- TiSi (Pnma), K diffusion by exchange with a vacancy, replacing silicon, paired with a silicon vacancy, with b < c < a: r2SCAN Bader charge of K (at the transition state) 0.40 e, magnetic moment of K (at the transition state) 0 μB, relaxation volume (at the transition state) 11.5 Å³, shortest K-Ti distance (at the transition state) 2.36 Å, shortest K-Si distance (at the transition state) 2.91 Å
- an extra K atom in amorphous Ru50Ti50, relaxed from the largest voids, mean over sites: r2SCAN (remark: a learned potential made the glass) Bader charge of K (at the easiest hop's saddle) 0.50 e, Bader volume of K (at the easiest hop's saddle) 14.8 Å³, magnetic moment of K (at the easiest hop's saddle) 0 μB, distance from K to its nearest atom (at the easiest hop's saddle) 2.61 Å
- OsAl (Pm-3m), K migration by the vacancy mechanism, on Os's site, paired with a vacancy of Os: r2SCAN Bader charge of K (in the lowest state) 0.48 e, magnetic moment of K (in the lowest state) 0 μB, relaxation volume (in the lowest state) 12.7 Å³, shortest K-Al distance (in the lowest state) 2.68 Å, shortest K-Os distance (in the lowest state) 3.06 Å